DFT results

Ti2VGe2 (space group P4/mbm, no. 127) / HISS / electronic DOS in a window of about ±0.4 eV centered on the Fermi energy 0.393 states/eV per atom
ZrScAl6 (space group Fm-3m, no. 225) / DFT (r2SCAN) / formation enthalpy -0.50 eV per atom
Ag8Sn (space group I4/mmm) / r2SCAN+SOC (remark: doubtful: it includes the strain energy of another functional's geometry) / formation enthalpy 0.02 eV per atom
LaTaGe (space group P4/nmm), (100) surface, 6.1 Å film / DFT (PBEsol) / electron work function 3.39 eV